Computed values

At the DFT (r2SCAN) level, PbFeBe4 (F-43m) shows a formation energy of 0.39 eV per atom. According to DFT (LDA), Ca2CrO3Cl (P4/nmm) has a formation energy of -2.77 eV per atom. At the DFT (LDA) level, Ru2NpSi2 (I4/mmm) shows a formation energy of -0.45 eV per atom. At the DFT (r2SCAN) level, ordered Sn0.25Ge0.125Si0.625 (Ima2) shows a formation energy of 0.13 eV per atom. According to DFT (r2SCAN), CrGeAl2 (I4/mmm) has a formation energy of -0.03 eV per atom. According to r²SCAN+rVV10, Sr4AuZn3 (Pmm2) has a formation energy of -0.34 eV per atom. At the vdW-DF2 level, VMgO3 (Cmcm) (remark: doubtful: it includes the strain energy of another functional's geometry) shows a formation energy of -2.89 eV per atom. At the hybrid DFT (HSE06) level, Na2SeCl2Br4 (I4/m) shows a formation energy of -0.86 eV per atom. According to MACE-MPA-0 (machine-learned potential), Pb7Se3Te4 (R-3m) (R-3m order with 29% unlike pairs) has a formation energy of -0.49 eV per atom. According to DFT (LDA), InZnSbTe (R3m) has a formation energy of -0.14 eV per atom. According to PET-MAD-S 1.6+D3(BJ) (machine-learned potential), BiBaBS4 (C2/m) has a formation energy of -1.21 eV per atom. According to SevenNet-0 (machine-learned potential), BaPdAuGa (R3m) has a formation energy of -0.69 eV per atom. At the revTPSS level, FePTe (P21/c) (remark: doubtful: it includes the strain energy of another functional's geometry) shows a formation energy of -0.38 eV per atom. At the DFT (LDA) level, ordered Zn0.5Cd0.5S0.5Se0.25Te0.25 (Amm2) (remark: doubtful: it includes the strain energy of another functional's geometry) shows a formation energy of -0.58 eV per atom. According to DFT-PBEsol, Al3ZnNi2Y3 (P-62m) has a formation energy of -0.54 eV per atom. At the DFT-PBEsol level, Pb3SSe2 (C2/m) (C2/m order) shows a formation energy of -0.54 eV per atom. According to hybrid DFT (HSE06), SbTeSe3 (P21/m) (remark: doubtful: it includes the strain energy of another functional's geometry) has a formation energy of 0.00 eV per atom. At the vdW-DF3-opt2 level, ZnRu2Ca2 (Immm) (remark: doubtful: it includes the strain energy of another functional's geometry) shows a formation energy of -0.09 eV per atom. According to DFT (LDA), Y3Mg2 (P4/mmm) has a formation energy of -0.07 eV per atom. At the DFT-PBEsol level, ZnMgSiO4 (Cm) shows a formation energy of -2.24 eV per atom. According to DFT (LDA), Bi2HfBaO8 (C2/m) (remark: doubtful: it includes the strain energy of another functional's geometry) has a formation energy of -2.02 eV per atom. At the DFT (r2SCAN) level, Rh4Ni3 (Cm) shows a formation energy of 0.03 eV per atom. According to DFT (r2SCAN), MnAgKCl6 (P312) has a formation energy of -1.28 eV per atom. According to hybrid DFT (HSE06), Sn4Pd2Sc3 (P-6) has a formation energy of -0.74 eV per atom. At the SevenNet-l3i5 (machine-learned potential) level, Fe3PdPt2 (P3m1) shows a formation energy of 0.11 eV per atom. According to DFT-PBEsol, ScIrRh2 (P4/mmm) has a formation energy of -0.59 eV per atom. At the WC level, GaAlTa6P (P-6) (remark: doubtful: it includes the strain energy of another functional's geometry) shows a formation energy of -0.40 eV per atom. According to AM05, RuCo4Ni3 (Pmm2) (remark: doubtful: it includes the strain energy of another functional's geometry) has a formation energy of 0.07 eV per atom. At the PET-OMat-S (machine-learned potential) level, CuAgRh4 (Amm2) shows a formation energy of 0.20 eV per atom. According to DFT-PBEsol, Al3Cu5Ag4 (P3m1) has a formation energy of -0.06 eV per atom. According to PET-OMat-S (machine-learned potential), GaAl2As3 (P3m1) has a formation energy of -0.43 eV per atom. At the LAK level, Sc2In2As3F3 (C2) (remark: doubtful: it includes the strain energy of another functional's geometry) shows a formation energy of -1.91 eV per atom.